According to DFT (PBEsol), a (100)-oriented Sc₄AsTe₃ surface in I4/mmm (film thickness 11.4 Å) has a calculated band gap of 0.00 eV.

According to r²SCAN+SOC, Rh₃Cu₄ in I4/mmm has a density of electronic states g(E) within roughly 0.2 eV on either side of the Fermi level of 0.928 states/eV per atom.

According to DFT (PBEsol), the (101) surface of Sr3Au2Sn in P4/mmm (7.2 Å film) has a WF of 3.17 eV.

According to DFT (PBEsol), the (010) surface of Pd3Au2Al in Cmmm (18.6 Å film) has a density of electronic states g(E) within roughly 0.2 eV on either side of the Fermi level of 0.296 states/eV per atom.

At the r2SCAN meta-GGA level, a neutral Ir monovacancy (next to 4 Al and 7 Cu) in Ir₂Cu₃Al₃ in P3m1 (32-atom supercell, elemental reference states) shows a defect formation energy of 1.63 eV.

At the r2SCAN meta-GGA level, a (010)-oriented HfNbNiSi₂ surface in C2/m (film thickness 3.8 Å) shows a WF of 4.38 eV.

At the HSE06 hybrid DFT level, the (100) surface of Ba2ThAg2Se5 in C2/m (6.3 Å film) shows a γ_surf of 0.51 J/m2.

At the r2SCAN meta-GGA level, a neutral Se monovacancy in CuSeO₄ in C2/c (36-atom supercell, elemental reference states) shows a defect formation energy of 5.09 eV.

At the r²SCAN+D3(BJ) level, Hf₂Zr₂VS₁₀ in C2/m shows a unit cell dimension a of 21.91 Å, a cell length b of 3.616 Å and a cell parameter along the c axis of 8.485 Å.

According to DFT (PBEsol), In on the Tl site in KTlTe₂ in I4/mcm (sublattice concentration 1/8) (remark: doubtful: it includes the strain energy of another functional's geometry) has a substitution energy of -0.70 eV.

According to DFT (PBEsol), neutral Hf on the Sn site in a sheet of Hf₂SnSe₆ (36 atoms/cell) has an electron affinity χ of 5.54 eV.

According to optB88-vdW, a (110)-oriented Ti₂MoAu surface in Fm-3m (film thickness 8.9 Å) has a calculated band gap of 0.00 eV.

At the WC level, Hf₃AlCN in P-3m1 (remark: doubtful: the average over energy may be far from the value at the Fermi level itself, and can even change the other way) shows a density of electronic states g(E) within roughly 0.4 eV on either side of the Fermi level of 0.349 states/eV per atom.

At the r2SCAN meta-GGA level, Zn₄STe₃ in Amm2 shows a calculated largest energy gap near the Fermi level of 0.964 eV and a calculated energy gap between occupied and unoccupied states of 0.964 eV.

According to HSE06 hybrid DFT, the (11-20) surface of Ti2PBi in P63/mmc (7.3 Å film) (remark: doubtful: it includes the strain energy of another functional's geometry) has a γ_surf of 1.46 J/m2.

According to r2SCAN meta-GGA, a neutral Mn monovacancy (6-fold site) in cubic quadruple perovskite CaMn₇O₁₂ (40-atom supercell, elemental reference states) (remark: not the ground state; doubtful) has a defect formation energy of 4.64 eV.

According to r2SCAN meta-GGA, a (110)-oriented AgSnSb surface in F-43m (film thickness 11.9 Å) (remark: doubtful) has a WF of 4.42 eV.

According to r²SCAN+SOC, Al on the Ga site (site 1 of 3) in La₂Au₃ZnGa₄ in P-4m2 (sublattice concentration 1/16) (remark: doubtful: it includes the strain energy of another functional's geometry) has a substitution energy of -0.27 eV.

At the vdW-DF2 level, Ga substituting for Zn in AgCuZnGeTe4 in I-4 (1 in 5) shows a density of electronic states g(E) within roughly 0.4 eV on either side of the Fermi level of 0.228 states/eV per atom.

According to r²SCAN+rVV10, a (11-20)-oriented CoCu₃Al₆ surface in P3m1 (film thickness 8.1 Å) has a WF of 4.72 eV.

At the GAM level, a (101)-oriented Ti₄CuGa₅ surface in P4/m (film thickness 13.1 Å) shows a WF of 3.76 eV.

At the HSE06 hybrid DFT level, S on the N site (next to 3 Al and 3 Y) in Y₃Sc₂Al₂N₇ in C2/m (sublattice concentration 1/21) shows a calculated largest energy gap near the Fermi level of 0.706 eV and a calculated energy gap between occupied and unoccupied states of 0.000 eV.

According to BEEF-vdW, PtCu₅ in C2/m (remark: doubtful: it includes the strain energy of another functional's geometry) has a formation energy from the elements of -0.05 eV/atom.

According to HSEsol, a (110)-oriented VSnS₄ surface in Imma (film thickness 9.8 Å) has a density of electronic states g(E) within roughly 0.2 eV on either side of the Fermi level of 0.097 states/eV per atom and a maximum spin magnetic moment on a single atom of 1.449 Bohr magnetons.